Computed values

crystal & case & theory & remark & O 1s XPS binding energy shift (initial-state approximation) referenced to the mean of all O sites in the defect-free film [eV] & initial-state oxygen 1s core-electron binding energy minus that of the same atom without the defect [eV] \\
\hline
amorphous InGaZnO4 & O atom (bonded to 1 In, 1 Ga and 1 Zn; 3.91 Å from the defect) at interstitial H (charge -1; as H on metal; nearest metals In at 1.9 Å, Zn at 2.1 Å, Ga at 2.1 Å, Zn at 2.3 Å and In at 3.1 Å) & DFT-r2SCAN & not checked against measurements; a learned potential made the glass; usually not the lowest form at this charge; without the cell's charged background, about 0.2 eV higher per unit of positive charge; with the core hole its sign may differ & -0.32 & -0.15 \\